{"compound": "hexagonal manganese niobium selenide (MnNb3Se8)", "space_group": "P-6m2", "method": "r2SCAN+rVV10", "magnetization [T]": 0.11, "P(EF) [%]": -70}
{"compound": "NaYHgCl6", "space_group": "P-31c", "method": "r2SCAN+rVV10", "zz component of the Na electric-field-gradient tensor in its principal axis system [×10²¹ V/m²]": 0.027, "Na-site field-gradient asymmetry parameter": 0.00, "modulus of the sodium nuclear quadrupole coupling e²Qq/h [MHz]": 0.068, "highest-frequency Na NQR line [MHz]": 0.034, "zz component of the Y electric-field-gradient tensor in its principal axis system [×10²¹ V/m²]": 0.47, "Y-site field-gradient asymmetry parameter": 0.00}